[HSEsol] WNbMoAl in No. 99: DOS within ~0.2 eV of E_F = 0.548 states/eV per atom
[r²SCAN] Sr6SSe3Te2 in No. 12: mean bond length at the Sr site for 6-fold coordination = 3.195 Å
[r2SCAN+rVV10] CsRbCd2As2 in P4mm (remark: doubtful: it includes the strain energy of another functional's geometry): enthalpy of formation = -0.5 eV per atom
[PBEsol] Y3RhGa3Si2 in No. 189: bulk modulus K = 105 GPa
[PET-MAD-S 1.6 (machine-learned potential)] Ti3TaIn2 in No. 123: average volume per atom = 19 Å³/atom
[r²SCAN] ordered Ba0.25Sr0.5Ca0.25Se in No. 65, +1.5% biaxial strain in the (010) plane: average volume per atom = 32 Å³/atom
[HSE06+D3(BJ)] InGaTe3 in No. 36: average volume per atom = 30 Å³/atom
[DD-RSH-CAM] SO3 in No. 14, +2.25% biaxial strain in the (001) plane: calculated bandgap = 10.9 eV